DFT results

formula & functional & E$_{rel}$ (start = 0) [eV] \\
\hline
Si: silicon with 1 C, 2 N and 1 H added, and 1 Si removed, in charge state +1, structure 57fdb9 & PBEsol & -0.30 \\